Crystal & Space group & System & Method & Remark & Result \\
\hline
CoPdAu₂In & P3m1, #156 & +2% axial strain in the [0001] direction & HISS & - & DOS near EF (about ±0.4 eV) 0.331 states/eV per atom; maximum site-projected spin moment 2.058 μ_B; total energy per atom referenced to zero strain 3.179 meV atom⁻¹; uniaxial stress (tension positive) 1.941 GPa \\
Ba₂Mg₆Si₂Ge & Imm2, #44 & - & HSE06 hybrid DFT & - & DOS near EF (about ±0.4 eV) 0.305 states/eV per atom \\
KUCuS₃ & Cmcm, #63 & +0.5% axial strain in the [001] direction & AM05 & - & DOS near EF (about ±0.4 eV) 1.015 states/eV per atom; spin polarization ratio near the Fermi energy 97.46 %; maximum site-projected spin moment 1.976 μ_B \\
FeCo₂NiPd & P1̄, #2 & P1̄-ordered, unlike-pair fraction 80% & MS1 & doubtful: the cells may be in different spin or electronic states, so their differences needn't come from the stated change & DOS near EF (about ±0.4 eV) 0.678 states/eV per atom; spin polarization ratio near the Fermi energy -57.86 %; maximum site-projected spin moment 2.823 μ_B \\
Zr₄NiGa & P4/mcc, #124 & at a pressure of 6 GPa & r2SCAN meta-GGA & - & DOS near EF (about ±0.4 eV) 1.095 states/eV per atom \\
ZrIrSi & Pnma, #62 & - & vdW-DF2 & - & DOS near EF (about ±0.4 eV) 0.593 states/eV per atom \\
Fe₆Cu₃PdNi₂ & P4/mmm, #123 & - & r2SCAN meta-GGA & - & DOS near EF (about ±0.4 eV) 0.596 states/eV per atom; spin polarization ratio near the Fermi energy -57.33 %; maximum site-projected spin moment 3.091 μ_B \\
Sn₃Si₃C₄Ge₂ & P3m1, #156 & at a pressure of 1 GPa & r2SCAN meta-GGA & - & DOS near EF (about ±0.4 eV) 0.122 states/eV per atom \\
Li₁₄MnCuO₉ & P3, #143 & biaxial ε∥ = +1%, (0001) plane & GGA-PBEsol & - & DOS near EF (about ±0.4 eV) 0.395 states/eV per atom; spin polarization ratio near the Fermi energy 54.10 %; maximum site-projected spin moment 3.260 μ_B; total energy per atom referenced to zero strain 0.716 meV atom⁻¹; ⟨σ∥⟩ (tension positive) 1.432 GPa \\
Sc8Ru2ZnCu & I4/mmm & - & r2SCAN meta-GGA & - & DOS near EF (about ±0.4 eV) 0.926 states/eV per atom \\
V₃MoGe₈ & Immm, #71 & - & r2SCAN meta-GGA & - & DOS near EF (about ±0.4 eV) 0.406 states/eV per atom \\
Cu9In4 & P-43m & at 5 GPa & DFT-LDA & - & DOS near EF (about ±0.4 eV) 0.182 states/eV per atom \\
PdIn₂ & I4/mcm, #140 & - & GGA-PBEsol & - & DOS near EF (about ±0.4 eV) 0.393 states/eV per atom; max. Γ phonon freq. (computed cell) 207.9 cm-1 \\
VZr2Pt2S10 & P-3m1 & - & SCAN+rVV10 & - & DOS near EF (about ±0.4 eV) 0.209 states/eV per atom; spin polarization ratio near the Fermi energy 65.80 %; maximum site-projected spin moment 1.347 μ_B \\
TaNb₃N₄ & P2₁/m, #11 & at a pressure of 3 GPa & SCAN & - & DOS near EF (about ±0.4 eV) 0.365 states/eV per atom \\
BaSrSi4 & P6/mmm & on the lattice of BaCaSi4 & GGA-PBEsol & - & DOS near EF (about ±0.4 eV) 0.475 states/eV per atom \\